{"compound": "β-Ga2O3", "system": "Ga-site As (AsGa), 1×10²⁰ defects per cm³ on octahedral gallium sites, each of charge +2, ignoring scattering by free electrons and holes", "method": "PBEsol (partly with r2SCAN force constants) + T-matrix and Boltzmann transport", "remark": "the same calculation in r2SCAN missed its lab check on dopants that give free carriers; the defect's scattering is probably a little low; the longest shear waves are probably too slow", "defect contribution to the mean phonon scattering rate at 1 THz [ns⁻¹]": 0.13}
{"compound": "Ge", "system": "Si interstitial (Si_i), charge q = 0, n_def = 1×10²⁰ cm⁻³", "method": "HSE06 (partly with r2SCAN force constants) + T-matrix and Boltzmann transport", "remark": "the same calculation in r2SCAN missed its lab check; from a small supercell, whose images affect the defect strongly", "defect contribution to the mean phonon scattering rate at 0.5 THz [ns⁻¹]": 0.064, "defect contribution to the mean phonon scattering rate at 1 THz [ns⁻¹]": 1.3, "defect contribution to the mean phonon scattering rate at 1.5 THz [ns⁻¹]": 16, "defect contribution to the mean phonon scattering rate at 2 THz [ns⁻¹]": 98, "defect contribution to the mean phonon scattering rate at 3 THz [ns⁻¹]": 81, "defect contribution to the mean phonon scattering rate at 4 THz [ns⁻¹]": 64}
{"compound": "ZnInGaO4", "space_group": "R3m", "system": "Ca on Zn's site, ordered model, neutral, 1e20 defects/cm³", "method": "r2SCAN + T-matrix and Boltzmann transport", "remark": "this method missed its lab check; the real, disordered material conducts heat much less well", "defect contribution to the mean phonon scattering rate at 0.5 THz [ns⁻¹]": 0.028, "defect contribution to the mean phonon scattering rate at 1 THz [ns⁻¹]": 0.37, "defect contribution to the mean phonon scattering rate at 1.5 THz [ns⁻¹]": 2.5, "defect contribution to the mean phonon scattering rate at 2 THz [ns⁻¹]": 5.5, "defect contribution to the mean phonon scattering rate at 3 THz [ns⁻¹]": 35, "defect contribution to the mean phonon scattering rate at 4 THz [ns⁻¹]": 13}
{"compound": "MgO (magnesium oxide)", "system": "O-site F (FO), +1 charge state, 1 × 10²⁰ defects per cm³, excluding phonon scattering by free carriers", "method": "r2SCAN + T-matrix and Boltzmann transport", "remark": "this method missed its lab check on dopants that give free carriers; the defect's scattering is probably a little low", "defect contribution to the mean phonon scattering rate at 2 THz [ns⁻¹]": 0.25, "defect contribution to the mean phonon scattering rate at 3 THz [ns⁻¹]": 1.3, "defect contribution to the mean phonon scattering rate at 4 THz [ns⁻¹]": 3.3, "defect contribution to the mean phonon scattering rate at 6 THz [ns⁻¹]": 11, "defect contribution to the mean phonon scattering rate at 8 THz [ns⁻¹]": 67, "defect contribution to the mean phonon scattering rate at 12 THz [ns⁻¹]": 94}
{"compound": "3C-SiC", "space_group": "#216", "system": "F interstitial (F_i), -1 charge state, 1 × 10²⁰ defects per cm³, excluding phonon scattering by free carriers", "method": "PBEsol (partly with r2SCAN force constants) + T-matrix and Boltzmann transport", "remark": "the same calculation in r2SCAN missed its lab check on dopants that give free carriers; the defect's scattering is probably a little low", "defect contribution to the mean phonon scattering rate at 2 THz [ns⁻¹]": 0.16, "defect contribution to the mean phonon scattering rate at 3 THz [ns⁻¹]": 0.89, "defect contribution to the mean phonon scattering rate at 4 THz [ns⁻¹]": 3.1, "defect contribution to the mean phonon scattering rate at 6 THz [ns⁻¹]": 19, "defect contribution to the mean phonon scattering rate at 8 THz [ns⁻¹]": 76, "defect contribution to the mean phonon scattering rate at 12 THz [ns⁻¹]": 110}
{"compound": "c-BN", "system": "B-site Zr (ZrB), +1 charge state, 1 × 10²⁰ defects per cm³, excluding phonon scattering by free carriers", "method": "r2SCAN + T-matrix and Boltzmann transport", "remark": "this method missed its lab check on dopants that give free carriers; the defect's scattering is probably a little low", "defect contribution to the mean phonon scattering rate at 3 THz [ns⁻¹]": 8.0, "defect contribution to the mean phonon scattering rate at 4 THz [ns⁻¹]": 210, "defect contribution to the mean phonon scattering rate at 6 THz [ns⁻¹]": 130, "defect contribution to the mean phonon scattering rate at 8 THz [ns⁻¹]": 73, "defect contribution to the mean phonon scattering rate at 12 THz [ns⁻¹]": 110, "defect contribution to the mean phonon scattering rate at 16 THz [ns⁻¹]": 130}
{"compound": "cubic diamond (C)", "system": "Li interstitial (Li_i), +1 charge state, 1 × 10²⁰ defects per cm³, excluding phonon scattering by free carriers", "method": "PBEsol (partly with r2SCAN force constants) + T-matrix and Boltzmann transport", "remark": "the same calculation in r2SCAN missed its lab check on dopants that give free carriers; from a small supercell, whose images affect the defect strongly", "defect contribution to the mean phonon scattering rate at 4 THz [ns⁻¹]": 0.051, "defect contribution to the mean phonon scattering rate at 6 THz [ns⁻¹]": 0.27, "defect contribution to the mean phonon scattering rate at 8 THz [ns⁻¹]": 0.91, "defect contribution to the mean phonon scattering rate at 12 THz [ns⁻¹]": 6.0, "defect contribution to the mean phonon scattering rate at 16 THz [ns⁻¹]": 29, "defect contribution to the mean phonon scattering rate at 24 THz [ns⁻¹]": 87}
{"compound": "GaAs (gallium arsenide)", "system": "As-site H (HAs), q = -2, H relaxed into a vacancy–H_i-like complex, phonon–electron scattering omitted, n_def = 1 × 10^20 cm^-3", "method": "r2SCAN + T-matrix and Boltzmann transport", "remark": "this method missed its lab check on dopants that give free carriers; the defect's scattering is probably a little low; rough, as an atom is too loosely held to be harmonic", "defect contribution to the mean phonon scattering rate at 0.5 THz [ns⁻¹]": 3.3, "defect contribution to the mean phonon scattering rate at 1 THz [ns⁻¹]": 140, "defect contribution to the mean phonon scattering rate at 1.5 THz [ns⁻¹]": 78, "defect contribution to the mean phonon scattering rate at 2 THz [ns⁻¹]": 100, "defect contribution to the mean phonon scattering rate at 3 THz [ns⁻¹]": 110, "defect contribution to the mean phonon scattering rate at 4 THz [ns⁻¹]": 140}
{"compound": "AlN (aluminum nitride)", "system": "N-site B (BN), -2 charge state, 1 × 10²⁰ defects per cm³, excluding phonon scattering by free carriers", "method": "PBEsol (partly with r2SCAN force constants) + T-matrix and Boltzmann transport", "remark": "the same calculation in r2SCAN missed its lab check on dopants that give free carriers; the defect's scattering is probably a little low; the change in the bonds probably reaches beyond the atoms calculated", "defect contribution to the mean phonon scattering rate at 2 THz [ns⁻¹]": 1.0, "defect contribution to the mean phonon scattering rate at 3 THz [ns⁻¹]": 47, "defect contribution to the mean phonon scattering rate at 4 THz [ns⁻¹]": 23, "defect contribution to the mean phonon scattering rate at 6 THz [ns⁻¹]": 75, "defect contribution to the mean phonon scattering rate at 8 THz [ns⁻¹]": 86, "defect contribution to the mean phonon scattering rate at 12 THz [ns⁻¹]": 90}
{"compound": "alpha-Al2O3", "system": "Al-site vanadium, charge state -1, 3 unpaired electrons, free-carrier scattering neglected, defect concentration 1 × 10²⁰ cm⁻³", "method": "r2SCAN + T-matrix and Boltzmann transport", "remark": "this method missed its lab check on dopants that give free carriers; the defect's scattering is probably a little low; leaves out scattering by the defect's spin or reorientation", "defect contribution to the mean phonon scattering rate at 2 THz [ns⁻¹]": 0.24, "defect contribution to the mean phonon scattering rate at 3 THz [ns⁻¹]": 1.4, "defect contribution to the mean phonon scattering rate at 4 THz [ns⁻¹]": 5.3, "defect contribution to the mean phonon scattering rate at 6 THz [ns⁻¹]": 55, "defect contribution to the mean phonon scattering rate at 8 THz [ns⁻¹]": 91, "defect contribution to the mean phonon scattering rate at 12 THz [ns⁻¹]": 100}
{"compound": "AlAs (aluminum arsenide)", "system": "Al-site P (PAl), +2 charge state, 1 × 10²⁰ defects per cm³, excluding phonon scattering by free carriers", "method": "r2SCAN + T-matrix and Boltzmann transport", "remark": "this method missed its lab check on dopants that give free carriers; the defect's scattering is probably a little low", "defect contribution to the mean phonon scattering rate at 0.5 THz [ns⁻¹]": 0.0031, "defect contribution to the mean phonon scattering rate at 1 THz [ns⁻¹]": 0.079, "defect contribution to the mean phonon scattering rate at 1.5 THz [ns⁻¹]": 0.55, "defect contribution to the mean phonon scattering rate at 2 THz [ns⁻¹]": 3.8, "defect contribution to the mean phonon scattering rate at 3 THz [ns⁻¹]": 44, "defect contribution to the mean phonon scattering rate at 4 THz [ns⁻¹]": 26}
{"compound": "cubic BP", "system": "B-site Sn (SnB), +1 charge state, 1 × 10²⁰ defects per cm³, excluding phonon scattering by free carriers", "method": "r2SCAN + T-matrix and Boltzmann transport", "remark": "this method missed its lab check on dopants that give free carriers", "defect contribution to the mean phonon scattering rate at 1.5 THz [ns⁻¹]": 0.60, "defect contribution to the mean phonon scattering rate at 2 THz [ns⁻¹]": 2.6, "defect contribution to the mean phonon scattering rate at 3 THz [ns⁻¹]": 54, "defect contribution to the mean phonon scattering rate at 4 THz [ns⁻¹]": 590, "defect contribution to the mean phonon scattering rate at 6 THz [ns⁻¹]": 63, "defect contribution to the mean phonon scattering rate at 8 THz [ns⁻¹]": 110}
{"compound": "InAs (indium arsenide)", "system": "In-site Zn (ZnIn), -1 charge state, 1 × 10²⁰ defects per cm³, excluding phonon scattering by free carriers", "method": "HSE06 (partly with r2SCAN force constants) + T-matrix and Boltzmann transport", "remark": "the same calculation in r2SCAN missed its lab check on dopants that give free carriers; the defect's scattering is probably a little low; the change in the bonds probably reaches beyond the atoms calculated", "defect contribution to the mean phonon scattering rate at 0.5 THz [ns⁻¹]": 0.017, "defect contribution to the mean phonon scattering rate at 1 THz [ns⁻¹]": 0.43, "defect contribution to the mean phonon scattering rate at 1.5 THz [ns⁻¹]": 6.1, "defect contribution to the mean phonon scattering rate at 2 THz [ns⁻¹]": 23}
{"compound": "zinc blende GeSi", "space_group": "#216", "system": "Si-site Mg (MgSi), ordered structure, -2 charge state, defect concentration 1×10²⁰ cm⁻³, electron-phonon scattering neglected", "method": "r2SCAN + T-matrix and Boltzmann transport", "remark": "this method missed its lab check on dopants that give free carriers; the change in the bonds probably reaches beyond the atoms calculated; the real, disordered material conducts heat much less well", "defect contribution to the mean phonon scattering rate at 0.5 THz [ns⁻¹]": 0.027, "defect contribution to the mean phonon scattering rate at 1 THz [ns⁻¹]": 0.49, "defect contribution to the mean phonon scattering rate at 1.5 THz [ns⁻¹]": 3.4, "defect contribution to the mean phonon scattering rate at 2 THz [ns⁻¹]": 27, "defect contribution to the mean phonon scattering rate at 3 THz [ns⁻¹]": 130, "defect contribution to the mean phonon scattering rate at 4 THz [ns⁻¹]": 71}
{"compound": "GaN (gallium nitride)", "system": "Ga-site As (AsGa), +2 charge state, 1 × 10²⁰ defects per cm³, excluding phonon scattering by free carriers", "method": "HSE06 (partly with r2SCAN force constants) + T-matrix and Boltzmann transport", "remark": "the same calculation in r2SCAN missed its lab check on dopants that give free carriers; the defect's scattering is probably a little low", "defect contribution to the mean phonon scattering rate at 1 THz [ns⁻¹]": 0.0069, "defect contribution to the mean phonon scattering rate at 1.5 THz [ns⁻¹]": 0.041, "defect contribution to the mean phonon scattering rate at 2 THz [ns⁻¹]": 0.15, "defect contribution to the mean phonon scattering rate at 3 THz [ns⁻¹]": 1.1, "defect contribution to the mean phonon scattering rate at 4 THz [ns⁻¹]": 6.8, "defect contribution to the mean phonon scattering rate at 6 THz [ns⁻¹]": 37}
{"compound": "diamond cubic Si", "space_group": "Fd-3m", "system": "vacancy on Si's site, charge +2, no free-carrier scattering, 1e20 defects/cm³", "method": "r2SCAN + T-matrix and Boltzmann transport", "remark": "this method missed its lab check on dopants that give free carriers; the change in the bonds probably reaches beyond the atoms calculated; a lower structure may have been missed; this charge state may not be the stable one; rough, as an atom is too loosely held to be harmonic; sensitive to a small gap between the defect's levels", "defect contribution to the mean phonon scattering rate at 1 THz [ns⁻¹]": 1.3, "defect contribution to the mean phonon scattering rate at 1.5 THz [ns⁻¹]": 10, "defect contribution to the mean phonon scattering rate at 2 THz [ns⁻¹]": 140, "defect contribution to the mean phonon scattering rate at 3 THz [ns⁻¹]": 150, "defect contribution to the mean phonon scattering rate at 4 THz [ns⁻¹]": 170, "defect contribution to the mean phonon scattering rate at 6 THz [ns⁻¹]": 150}
{"compound": "ZnO (zinc oxide)", "system": "oxygen monovacancy (V_O), +2 charge state, 1 × 10²⁰ defects per cm³, excluding phonon scattering by free carriers", "method": "r2SCAN + T-matrix and Boltzmann transport", "remark": "this method missed its lab check on dopants that give free carriers; the defect's scattering is probably a little low; a lower structure may have been missed; this charge state may not be the stable one", "defect contribution to the mean phonon scattering rate at 1.5 THz [ns⁻¹]": 9.8, "defect contribution to the mean phonon scattering rate at 2 THz [ns⁻¹]": 59, "defect contribution to the mean phonon scattering rate at 3 THz [ns⁻¹]": 92, "defect contribution to the mean phonon scattering rate at 4 THz [ns⁻¹]": 70}
{"compound": "zinc blende BAs", "system": "Na interstitial (Na_i), +1 charge state, 1 × 10²⁰ defects per cm³, excluding phonon scattering by free carriers", "method": "r2SCAN + T-matrix and Boltzmann transport", "remark": "this method missed its lab check on dopants that give free carriers", "defect contribution to the mean phonon scattering rate at 1.5 THz [ns⁻¹]": 0.15, "defect contribution to the mean phonon scattering rate at 2 THz [ns⁻¹]": 0.49, "defect contribution to the mean phonon scattering rate at 3 THz [ns⁻¹]": 3.2, "defect contribution to the mean phonon scattering rate at 4 THz [ns⁻¹]": 16, "defect contribution to the mean phonon scattering rate at 6 THz [ns⁻¹]": 87, "defect contribution to the mean phonon scattering rate at 8 THz [ns⁻¹]": 89}
{"compound": "zinc-blende AlP", "space_group": "F-43m", "system": "H on P's site, charge +2, H relaxed off the site, no free-carrier scattering, 1e20 defects/cm³", "method": "PBEsol (partly with r2SCAN force constants) + T-matrix and Boltzmann transport", "remark": "the same calculation in r2SCAN missed its lab check on dopants that give free carriers; the defect's scattering is probably a little low", "defect contribution to the mean phonon scattering rate at 1 THz [ns⁻¹]": 0.76, "defect contribution to the mean phonon scattering rate at 1.5 THz [ns⁻¹]": 4.6, "defect contribution to the mean phonon scattering rate at 2 THz [ns⁻¹]": 20, "defect contribution to the mean phonon scattering rate at 3 THz [ns⁻¹]": 160, "defect contribution to the mean phonon scattering rate at 4 THz [ns⁻¹]": 120, "defect contribution to the mean phonon scattering rate at 6 THz [ns⁻¹]": 130}
{"compound": "β-Si3N4", "system": "Si-site Nb (NbSi), +1 charge state, 1 × 10²⁰ defects per cm³, excluding phonon scattering by free carriers", "method": "r2SCAN + T-matrix and Boltzmann transport", "remark": "this method missed its lab check on dopants that give free carriers; the defect's scattering is probably a little low; this method makes the pure crystal's conductivity far too high", "defect contribution to the mean phonon scattering rate at 2 THz [ns⁻¹]": 2.3, "defect contribution to the mean phonon scattering rate at 3 THz [ns⁻¹]": 41, "defect contribution to the mean phonon scattering rate at 4 THz [ns⁻¹]": 180, "defect contribution to the mean phonon scattering rate at 6 THz [ns⁻¹]": 180, "defect contribution to the mean phonon scattering rate at 8 THz [ns⁻¹]": 130, "defect contribution to the mean phonon scattering rate at 12 THz [ns⁻¹]": 110}
{"compound": "GaP (gallium phosphide)", "system": "Ga-site Al (AlGa), charge q = 0, n_def = 1×10²⁰ cm⁻³", "method": "HSE06 (partly with r2SCAN force constants) + T-matrix and Boltzmann transport", "remark": "the same calculation in r2SCAN missed its lab check", "defect contribution to the mean phonon scattering rate at 0.5 THz [ns⁻¹]": 0.0034, "defect contribution to the mean phonon scattering rate at 1 THz [ns⁻¹]": 0.056, "defect contribution to the mean phonon scattering rate at 1.5 THz [ns⁻¹]": 0.31, "defect contribution to the mean phonon scattering rate at 2 THz [ns⁻¹]": 1.2, "defect contribution to the mean phonon scattering rate at 3 THz [ns⁻¹]": 12}